Simulation summary

acac loss from adsorbed Rh(C₂H₄)(acac), giving Rh(C₂H₄)* + acac*, on Rh(111), acac: acetylacetonate; RPBE//rev-vdW-DF2; activation barrier from the adsorbed reactant: 0.10 eV
Ru [P6₃/mmc, no. 194], interstitial boron at the prism-plane ⟨a⟩-type edge dislocation, Burgers vector 1/3⟨11-20⟩, line along [0001], glide plane (1-100), one defect per 8.5 Å of line; r2SCAN on PBEsol geometries (remark: this method missed its lab check in other metals); binding energy to the dislocation (positive if they attract): 2.10 eV